Simulation summary

When the band of the O-H stretch of OH bonded to Hf (the lower in wavenumber of 2 such; one mode per cell) at the reacting site after the step Hf-O-H* + SiH(NMe2)3 → Hf-O-SiH(NMe2)2* + HNMe2 (earlier: HfCl4 binds at O-H and loses Cl as HCl, then H2O replaces the grafted group's Cl with OH, releasing HCl (three times)) on α-cristobalite SiO2(101) surface with 4.9 single silanol groups per nm² (1.6 nm² surface cell) is calculated with r2SCAN+rVV10 (remark: the product may have lower forms), the bond length averaged over the stretching bonds is 0.962 Å and the Cartesian spring constant between the bonded atoms along the internuclear axis is 49.8 eV/Å².